First-principles data

When the (001) monoclinic LuTa3O9 surface (#11) (top layer 2 O, then Lu, from the bulk band edges) is calculated with r2SCAN meta-GGA, the valence band maximum below the vacuum level is 7.49 eV. When Te on Hg's site in HgBeTe2 (I-42d) (in the growth that favours it most) is calculated with r2SCAN+rVV10 with HSE06 band edges, the defect formation energy at the valence band maximum (q = +2) is 1.01 eV, the defect formation energy at the valence band maximum (q = +1) is 1.10 eV, the defect formation energy at the valence band maximum (q = 0) is 1.55 eV, the defect formation energy at the valence band maximum (q = -1) is 2.88 eV and the defect formation energy at the valence band maximum (q = -2) is 4.30 eV. When the (10-10) hexagonal LaNiZn surface (#189) (top layer Ni, then La and, on the other side, top layer Zn, then LaNiZn) is calculated with r2SCAN meta-GGA, the average surface formation energy is 1.09 J/m² and the half the trace of the mean surface stress tensor (tensile positive) is 0.4 N/m. We ran HSE06 hybrid DFT on Ag in an interstitial position (Ag_i) in beta-silicon nitride (#176) and found that its E_ZPL (hole capture, initial charge 0) is 4.51 eV, its relaxation energy E_rel (hole capture, initial charge 0) is 0.83 eV, its average phonon energy for hole capture in charge state 0 is 77 meV, its HR factor S, lower limit (h⁺ capture, charge state 0) is 10.7, its ΔEb (classical, nonradiative hole capture, q = 0) is 4.11 eV and its peak emission energy Eem for hole capture at charge 0 (if radiative) is 3.69 eV.